According to r²SCAN, a Zn atom (bonded to 4 O; 3.16 Å from the defect) at interstitial H (charge -1; as H on metal; nearest metals Ga at 1.6 Å, Zn at 3.1 Å, Zn at 3.2 Å, Ga at 3.2 Å and Zn at 3.3 Å) in amorphous InGaZnO<sub>4</sub> with a low mass density of 5.24 g cm⁻³ (remark: not checked against measurements; a learned potential made the glass; usually not the lowest form at this charge; without the cell's charged background, about 0.2 eV higher per unit of positive charge; with the core hole its sign may differ) has a Zn 1s XPS binding energy shift (initial-state approximation) referenced to the mean of all Zn sites in the defect-free film of -0.41 eV and a Zn 1s BE shift (initial state only, same atom, defective minus pristine) of 0.04 eV.